DFT results

r²SCAN+rVV10 run on Na4SnGeBr2Cl6 [P1] finished: magnetization M = 0.0 μB/atom